Crystal  Space group  Case  Theory  Remark  Result
Al_6 on clean Ti-terminated TiN(111)  -  lowest-energy isomer identified, without surface reaction  RPBE  the same calculation in r2SCAN+rVV10 missed its lab check; a larger cell may hold a lower, longer shape; the program warned about an electronic state; the slab's magnetism may be an artefact  average adatom–adatom binding energy per atom of the cluster, isolated-adatom reference (positive = attractive) 0.58 eV; dissociation energy for loss of one atom as an isolated adatom 0.95 eV
cyclic adsorbate cyclo[CH(CH2CH3)CH2CH2CH2CH2] on a Rh(211) slab  -  -  detailed balance with unit sticking on optB88-vdW//rev-vdW-DF2  the same calculation in rev-vdW-DF2 missed its lab check on binding energies  log10 of the desorption rate constant in s⁻¹ at 200 °C 4.8; log10 of the desorption rate constant in s⁻¹ at 300 °C 6.9; log10 of the desorption rate constant in s⁻¹ at 400 °C 8.4
monoclinic HfO2  P21/c  Mo on Hf's site, charge +1, spin 1/2, about C1 symmetry, nucleus: Hf with 7 O at 2.04 to 2.23 Å, 3.41 Å from the atom with the most spin  HSE06  hardly checked against measurements for such a metal; the isotropic part lacks core polarization  Hf-177 isotropic HFCC 23.5 MHz; dipolar ¹⁷⁷Hf hyperfine coupling constant T (A∥ = a_iso + 2T) 1.14 MHz
gaseous CHF2OCH3  -  name: difluoromethyl methyl ether  ωB97M-V//ωB97X-D3(BJ)  the ion is at best metastable  O-centred 2p character of the orbital holding the additional electron in the fragmented anion 71 %; H-centred 1s character of the orbital holding the additional electron in the fragmented anion 12 %; F-centred 2p character of the orbital holding the additional electron in the fragmented anion 9 %; C-centred 2p character of the orbital holding the additional electron in the fragmented anion 6 %; rms radius of the added electron's orbital after fragmentation of the anion 1.5 Å
a-HfO2-coated WSe2 monolayer  -  model's 7 O atoms bonded to two Hf and one H in the amorphous HfO2 in a stack  PBEsol on HSE06+D3(BJ) geometries  atoms' shifts narrowly missed their lab check; one small model of the interface  average initial-state oxygen 1s core-level binding energy shift with respect to the mean line position within the amorphous HfO2 0.51 eV; minimum O 1s binding energy shift without final-state screening, measured from the average line inside the amorphous HfO2 0.10 eV; highest initial-state O 1s binding energy shift with respect to the average inside the a-HfO2 0.79 eV
orthorhombic (Pca2_1) Hf0.5Zr0.5O2(111) ferroelectric capacitor with Ru(0001) electrodes at zero bias  -  6 cation planes thick, ordered alloy, hcp Ru strained to fit the film, abrupt single-domain model, polarization counted from cubic fluorite, with 1/2 O removed and 1/2 N added for each outermost cation at its top interface, polarized toward the top interface  RPBE on r2SCAN+rVV10 geometries  not checked against measurements  change in electron barrier height at the top interface relative to the stoichiometric interface -0.35 eV
a shorted capacitor of polar (Pca21) ZrO2 (001) between Hf-ended HfN(111) electrodes  -  8 cation planes thick, rock-salt HfN strained to fit the film, abrupt single-domain model, polarization counted from cubic fluorite  r2SCAN+rVV10  not checked against measurements; a band edge is near the Fermi level in r2SCAN+rVV10, so carriers may spill into the film  out-of-plane electric field Ez inside the film (negative if antiparallel to P) -4.2 MV/cm
bare Mo(110) surface  -  reaction Mo(CO)6 → Mo(CO)6* (between the inhibitors) at a full inhibitor layer of C6H6 (bound by C6H6 → C6H5* + ½ H2; 2.6 per nm²), A = 1.54 nm² per cell  optB88-vdW//r2SCAN+rVV10  not checked against measurements; the inhibitors move aside, over an unknown barrier; the top may be a constrained point on the way into the layer  transition-state energy relative to the separated reactants 0.09 eV; ΔE‡ (from the adsorbed state) 0.71 eV